Simulation summary

VNbO5 (Pnma, no. 62), neutral O monovacancy (v_O) by r2SCAN meta-GGA -> change in net spin moment caused by a single vacancy 1.11 μB
RhLa2Si (Amm2, no. 38) by r2SCAN meta-GGA -> formation enthalpy -0.8 eV per atom
Ag2GeTeSe2 (Imm2), neutral Ag vacancy, Ag-rich by r2SCAN+rVV10 -> defect formation enthalpy ΔHf 0.4 eV
(0 0 1)-oriented Ni2CuO4 surface (C2/m, no. 12) by r2SCAN meta-GGA -> E_vac − EF 6.0 eV
Ac3P2S (Immm, no. 71) by r2SCAN meta-GGA -> shear modulus μ 43 GPa, modulus of elasticity 107 GPa
Bi2Sr2Se5 (P-3m1, no. 164), interstitial F atom (F_i) by a hydrogen-like model (on r2SCAN+rVV10's band mass) (remark: a hydrogen-like estimate) -> acceptor energy level EA measured from the top of the valence band 0.01 eV, deepest defect energy level (above the VBM or below the CBM, whichever is closer) 0.01 eV
HfMg4N4 (P-1, no. 2) by TASK -> calculated TASK lowest direct band gap minus fundamental band gap 0.25 eV
W8Ti8AgTl7O40F8 (Cm, no. 8) by HSEsol -> atomic volume 15 Å³/atom
Lu16Cu15CrO48 (P1) by r2SCAN+U -> compression modulus 155 GPa
(2 1 3)-oriented chalcopyrite SnBeP2 surface by r2SCAN meta-GGA (remark: may be polar) -> specific surface energy 1.1 J m-2
(0001)-oriented Mn2Si surface (P6_3/mmc, no. 194) by r2SCAN meta-GGA (remark: perhaps lowered by a distortion) -> specific surface energy 1.7 J m-2
Hf3Co8Ga (R3m), (0001) surface by r2SCAN meta-GGA -> ΔE_ads of undissociated H2O at the r²SCAN level -0.77 eV